At the HSE level, monoclinic ordered Cd0.75Hg0.25Se0.75Te0.25 (Cm, monoclinic) shows a volume of 30.6 Å³/atom.
According to r2SCAN+D3(BJ)+SOC, orthorhombic ordered W1.5Mo1.5Al (Pmm2, orthorhombic) has a volume of 15.1 Å³/atom.
According to r²SCAN, orthorhombic ordered Mg0.2Cd0.8S0.4Se0.6 (Imm2, orthorhombic) ((001) biaxial strain, ε = +3%) has a volume of 27.2 Å³/atom.
According to GFN1-xTB (tight binding), Pb4SSe2Te (P4/mmm) (+1% biaxial strain in the (001) plane) has a volume of 26.9 Å³/atom.
At the r²SCAN level, tetragonal intermetallic TiAu4 (I4/m, tetragonal) shows a volume of 17.0 Å³/atom.
According to MACE-MPA-0+D3(BJ) (machine-learned potential), tetragonal AuK5O2Te (P4/mmm, tetragonal) has a volume of 29.3 Å³/atom.
At the vdW-DF3-opt1 level, rhombohedral ordered Cd0.25Zn0.75S0.5Te0.5 (R3m, rhombohedral) shows a volume of 25.0 Å³/atom.
According to PET-OMat-S (machine-learned potential), Mo2AlRh (Pmm2) has a volume of 15.0 Å³/atom.